Calculated properties

We ran PBEsol on the band of the O-H stretch of hydrogen-bonded OH bonded to Hf and Si (one mode per cell) at the reacting site before the step O-HfCl3* + H2Se → O-HfCl2(SeH)* + HCl (earlier: HfCl4 binds at O-H and loses Cl as HCl) on (101)-oriented alpha-cristobalite SiO2 with 4.9 Q3 Si-OH surface sites per nm² (1.6 nm² surface cell) and found that its average length of the stretching bonds is 0.998 Å.

We ran rev-vdW-DF2 on the band of the Hf-O stretch of OH bonded to two Hf (mixed with the bend of OH bonded to two Hf; the higher in wavenumber of 2 such; one mode per cell) at the reacting site before the step O-HfCl3* + H2O → O-HfCl2(OH)* + HCl (earlier: HfCl4 binds at O-H and loses Cl as HCl) on hydroxylated monoclinic HfO2(-111), with 2.3 terminal OH and 2.3 bridging OH per nm² (1.3 nm² cell) and found that its average length of the stretching bonds is 2.059 Å.

When the band of the symmetric Mo-O stretch of O bonded to Mo (one mode per cell) at the reacting site before the step O-H* + O-MoO2Cl* → (O)2MoO2* + HCl (earlier: MoO2Cl2 binds at O-H and loses Cl as HCl) on 2×1-reconstructed (100) face of silicon with each row consisting of identically oriented OH–Si–Si–H dimers (1.2 nm² surface cell) is calculated with PBEsol (remark: another conformer than in r2SCAN+rVV10), the average length of the stretching bonds is 1.691 Å.

We ran r²SCAN+rVV10 on the band of the antisymmetric N-H stretch of weakly hydrogen-bonded NH2 bonded to Hf and Si (mixed with the N-H stretch of weakly hydrogen-bonded NH bonded to two Si; one mode per cell) at the reacting site after the step N-H* + Hf(NMe2)4 → N-Hf(NMe2)3* + HNMe2 on β-Si3N4(0001) with 6.0 NH2 and 6.0 NH per nm² (1.5 nm² cell) (remark: the product may have lower forms) and found that its average length of the stretching bonds is 1.016 Å, its longitudinal interatomic force constant (Cartesian IFC) of the bond is 39.9 eV/Å², its proportion of the band due to the named motion is 80 % and its H···C hydrogen-bond length is 2.55 Å.

When the band of the symmetric C-H stretch of CH3 bonded to three Ru (one mode per cell) at the reacting site after the step InMe3 → InMe2* + Me* on Ru(0001) (clean) (1.0 nm² surface cell) is calculated with PBEsol (remark: the product may have lower forms), the average length of the stretching bonds is 1.135 Å.